Calculated properties

* BaAl2Sn3 [P6/mmm]: SevenNet-0 (machine-learned potential) G_VRH 9.82 GPa, E_VRH 27.47 GPa, elastic stiffness constant C11 57.55 GPa, elastic stiffness constant C12 36.48 GPa, elastic stiffness constant C13 36.92 GPa, elastic stiffness constant C33 75.79 GPa
* KZn4Sb3 [P4/mmm]: MACE-MPA-0 (machine-learned potential) G_VRH 4.59 GPa, E_VRH 12.99 GPa, elastic stiffness constant C11 41.53 GPa, elastic stiffness constant C12 12.34 GPa, elastic stiffness constant C13 21.79 GPa, elastic stiffness constant C33 34.12 GPa
* tetragonal MgCu2ZrTe4 [I-42m]: PET-OMat-S (machine-learned potential) G_VRH 10.60 GPa, E_VRH 29.47 GPa, elastic stiffness constant C11 52.52 GPa, elastic stiffness constant C12 40.16 GPa, elastic stiffness constant C13 39.25 GPa, elastic stiffness constant C33 58.59 GPa
* cubic TiV2Mo [F-43m]: PET-OMat-S (machine-learned potential) G_VRH 15.93 GPa, E_VRH 46.27 GPa, elastic stiffness constant C11 224.8 GPa, elastic stiffness constant C12 127.9 GPa, elastic stiffness constant C44 5.83 GPa, Poisson's ratio (Voigt–Reuss–Hill average) 0.452
* tetragonal ScAu4Zn3 [P4/mmm]: PET-OMAD-S (machine-learned potential) G_VRH 24.61 GPa, E_VRH 69.15 GPa, elastic stiffness constant C11 172.7 GPa, elastic stiffness constant C12 74.45 GPa, elastic stiffness constant C13 116.7 GPa, elastic stiffness constant C33 129.9 GPa
* monoclinic Sn5S3Te2 [C2/m]: SevenNet-l3i5 (machine-learned potential) G_VRH 21.40 GPa, E_VRH 55.86 GPa, Poisson's ratio (Voigt–Reuss–Hill average) 0.305, longitudinal acoustic velocity (polycrystalline average) 3.664 km s⁻¹, transverse elastic wave velocity in the polycrystal 1.941 km s⁻¹, Debye temperature from elastic constants 213.7 K
* InGaSe3 [P63/mmc]: DFT (PBEsol) G_VRH 16.65 GPa, E_VRH 45.84 GPa, elastic stiffness constant C11 82.20 GPa, elastic stiffness constant C12 68.90 GPa, elastic stiffness constant C13 35.52 GPa, elastic stiffness constant C33 112.6 GPa
* cubic RbKNaAs [F-43m]: MACE-MPA-0 (machine-learned potential) G_VRH 5.82 GPa, E_VRH 15.84 GPa, elastic stiffness constant C11 29.92 GPa, elastic stiffness constant C12 13.65 GPa, elastic stiffness constant C44 4.63 GPa, Poisson's ratio (Voigt–Reuss–Hill average) 0.362
* cubic ScAgCuZn [F-43m]: PET-MAD-S 1.6 (machine-learned potential) G_VRH 19.69 GPa, E_VRH 55.17 GPa, elastic stiffness constant C11 102.2 GPa, elastic stiffness constant C12 87.76 GPa, elastic stiffness constant C44 37.49 GPa, Poisson's ratio (Voigt–Reuss–Hill average) 0.401
* cubic ZrCoZnIn [F-43m]: SevenNet-l3i5 (machine-learned potential) G_VRH 18.89 GPa, E_VRH 53.97 GPa, elastic stiffness constant C11 138.0 GPa, elastic stiffness constant C12 120.5 GPa, elastic stiffness constant C44 31.35 GPa, Poisson's ratio (Voigt–Reuss–Hill average) 0.429
* rhombohedral Cd2Sc3InO8 [R-3m]: MACE-MPA-0+D3(BJ) (machine-learned potential) G_VRH 48.43 GPa, E_VRH 130.3 GPa, frequency of the highest optical mode at Γ in the computed cell 606.8 cm⁻¹, energy of mixing ΔE_mix (reference states: CdIn2O4 and CdSc2O4, both in space group Fd-3m) 16.75 meV/atom, Poisson's ratio (Voigt–Reuss–Hill average) 0.345, longitudinal acoustic velocity (polycrystalline average) 6.189 km s⁻¹
* tetragonal Pb4SbSe2Br [I4/mmm]: DFT (PBEsol) G_VRH 20.07 GPa, E_VRH 52.43 GPa, elastic stiffness constant C11 109.5 GPa, elastic stiffness constant C12 17.30 GPa, elastic stiffness constant C13 9.91 GPa, elastic stiffness constant C33 112.4 GPa
* monoclinic InAl3As2Sb2 [Pm]: PET-OMAD-S (machine-learned potential) G_VRH 27.08 GPa, E_VRH 69.86 GPa, frequency of the highest optical mode at Γ in the computed cell 344.9 cm⁻¹, Poisson's ratio (Voigt–Reuss–Hill average) 0.290, theoretical Vickers hardness (Hv, empirical model) 4.089 GPa, longitudinal acoustic velocity (polycrystalline average) 4.503 km s⁻¹
* orthorhombic Nb3Mo3RuRh [Pmm2]: PET-OMat-S (machine-learned potential) G_VRH 97.74 GPa, E_VRH 256.0 GPa, Poisson's ratio (Voigt–Reuss–Hill average) 0.310, longitudinal acoustic velocity (polycrystalline average) 6.016 km s⁻¹, transverse elastic wave velocity in the polycrystal 3.159 km s⁻¹, Debye temperature from elastic constants 414.6 K
* BaLaZn4 [P6/mmm]: PET-OMat-S (machine-learned potential) G_VRH 11.65 GPa, E_VRH 31.41 GPa, elastic stiffness constant C11 62.79 GPa, elastic stiffness constant C12 24.55 GPa, elastic stiffness constant C13 22.07 GPa, elastic stiffness constant C33 49.26 GPa
* cubic PdAu7 [Fm-3m]: EAM (force field) G_VRH 30.47 GPa, E_VRH 86.27 GPa, elastic stiffness constant C11 192.3 GPa, elastic stiffness constant C12 159.8 GPa, elastic stiffness constant C44 46.39 GPa, Poisson's ratio (Voigt–Reuss–Hill average) 0.416